Task: estimate the HSEsol result for LaGaN2 (P3121).
Answer: theoretical minimum vertical gap between the valence and conduction bands 4.06 eV, mass density 6.65 g/cm³ and decomposition energy ΔEd (compound minus competing phases) 28 meV per atom

Q: What does r2SCAN meta-GGA give for BiF3 (P63/mmc)?
A: The E_f is -2.57 eV/atom.
In experiments on BiF3 (phase not stated), the formation enthalpy is -887 kJ/mol (298 K).